Computed values

We ran HSE06 on Ag_Si in alpha-quartz SiO2 (total spin moment of 1 μB in the -2 charge state and 0 μB in the -3 charge state, with a metastable structure in the -2 charge state) (remark: an unsure charge correction; one vibration describes it poorly; such values missed their lab check) and found that its Huang–Rhys factor in charge state -2, starting from the geometry of charge state -3 is 85, its effective phonon energy ħΩ in charge state -2, along the -2/-3 configuration coordinate is 15 meV, its Huang–Rhys factor in charge state -3, starting from the geometry of charge state -2 is 45, its effective phonon energy ħΩ in charge state -3, along the -2/-3 configuration coordinate is 25 meV and its emission FWHM at 0 K for hole capture in charge state -3 is 0.51 eV.
When a nearest-neighbor O_N–O_i pair in beta-Si3N4 (3-fold Si-coordinated N site, mean distance 1.74 Å, total magnetic moment 1 μB for q = -2 and 0 μB for q = -3) is calculated with HSE06 (remark: one charge is never the lowest (negative U); one vibration describes it poorly; such values missed their lab check), the Huang–Rhys factor in charge state -2, starting from the geometry of charge state -3 is 35, the effective phonon energy ħΩ in charge state -2, along the -2/-3 configuration coordinate is 48 meV, the Huang–Rhys factor in charge state -3, starting from the geometry of charge state -2 is 39, the effective phonon energy ħΩ in charge state -3, along the -2/-3 configuration coordinate is 41 meV and the emission FWHM at 0 K for hole capture in charge state -3 is 0.51 eV.
When a nearest-neighbor S_O–Va_O pair in beta-Ga2O3 in C2/m (O sites with 3 Ga ligands, mean bond length 1.91 Å, and 3 Ga ligands, mean bond length 1.91 Å, net spin moment 0 μB when the charge is +2 and 1 μB when it is +1, metastable geometry at charge +2) is calculated with DD-r2SCAN (remark: one charge is never the lowest (negative U); one vibration describes it poorly; such values missed their lab check), the Huang–Rhys factor in charge state +2, starting from the geometry of charge state +1 is 90, the effective phonon energy ħΩ in charge state +2, along the +2/+1 configuration coordinate is 15 meV and the effective phonon energy ħΩ in charge state +1, along the +2/+1 configuration coordinate is 22 meV.
When a nearest-neighbor Al_Ga–O_i pair in monoclinic InGaZnO4 in P2/m (ordered cation arrangement, net magnetization 1 μB (q = -1), 0 μB (q = -2), local-minimum rather than ground-state structure for q = -2) is calculated with DD-r2SCAN (remark: one charge is never the lowest (negative U); the pair isn't bound at some charges; one vibration describes it poorly; such values missed their lab check), the Huang–Rhys factor in charge state -1, starting from the geometry of charge state -2 is 59, the effective phonon energy ħΩ in charge state -1, along the -1/-2 configuration coordinate is 22 meV, the Huang–Rhys factor in charge state -2, starting from the geometry of charge state -1 is 57, the effective phonon energy ħΩ in charge state -2, along the -1/-2 configuration coordinate is 32 meV and the emission FWHM at 0 K for hole capture in charge state -2 is 0.38 eV.